Q: What does DFT-PBE give for AlGaP2 (Pmn2_1, No. 31)?
A: The lattice constant a is 3.897 Å, the lattice constant b is 7.793 Å and the lattice constant c is 5.502 Å.

Task: estimate the DFT-r2SCAN result for Sn at the Al position (Sn_Al) in GaAlIn2P2As2 (Fmm2, No. 42) (1 in 4).
Answer: lattice constant a 8.209 Å, lattice constant b 8.272 Å, lattice constant c 11.66 Å, mean distance from the doped site to its 4 nearest neighbours 2.632 Å and change in volume per atom 2.380 %

Task: estimate the DFT-r2SCAN result for body-centered cubic Sn.
Answer: lattice constant a 3.774 Å, mean distance to the nearest neighbour 3.268 Å and mean distance from Sn to its 8 nearest neighbours 3.268 Å

Task: estimate the DFT-PBE result for P at the Si position (P_Si) (site 3 of 3) in Ge5Si3 (P3m1, No. 156) (1 in 12).
Answer: lattice constant a 3.995 Å, lattice constant c 13.04 Å, mean distance from the doped site to its 4 nearest neighbours 2.455 Å and change in volume per atom 0.173 %

Q: What does DFT-PBE give for FeScLa2O6 (P-6m2, No. 187) (remark: not the ground state)?
A: The lattice constant a is 3.815 Å, the lattice constant c is 11.77 Å, the density is 5.313 g/cm³, the mean distance to the nearest neighbour is 2.083 Å and the shortest distance between two atoms is 1.839 Å.

Task: estimate the DFT-PBEsol result for W2VSi6 (C2/m, No. 12).
Answer: lattice constant a 11.89 Å, lattice constant b 4.489 Å, lattice constant c 4.498 Å, density 8.273 g/cm³, mean distance to the nearest neighbour 2.542 Å and β of the conventional cell 101.0 °

Q: What does DFT (LDA) give for Zn at the Ga position (Zn_Ga) in chalcopyrite GaCuSe2 (1 in 8)?
A: The lattice constant a is 5.500 Å, the lattice constant c is 11.04 Å, the mean distance from the doped site to its 4 nearest neighbours is 2.400 Å and the change in volume per atom is -0.467 %.

Q: What does DFT-PBE give for rock-salt SnSe?
A: The lattice constant a is 6.062 Å, the density is 5.894 g/cm³, the mean distance to the nearest neighbour is 3.031 Å and the mean distance from Sn to its 6 nearest neighbours is 3.031 Å.
As measured, it has a = 5.99 Å (NaCl type, 298 K). As measured, SnSe (Pnma) has a density of 6.179 g/cm³.